DFT results

a-SiO2 terminated by OH at an areal density of 4.1 nm⁻², band of the scissor of CH2 bonded to C and N (mixed with the antisymmetric deformation of CH3 bonded to C; the higher in wavenumber of 2 such; one mode per cell) at the reacting site before the step O-H* + (O)2Hf(NEtMe)2* → (O)3Hf(NEtMe)* + HNEtMe (earlier: Hf(NEtMe)4 binds at O-H and loses NEtMe as HNEtMe, then the grafted group loses NEtMe as HNEtMe to another O-H), supercell cross-section 1.5 nm²
functional: PBEsol
remark: not checked against measurements; one small patch, and a learned potential made the glass
infrared intensity (per cell, field normal to the surface): 1.5 km/mol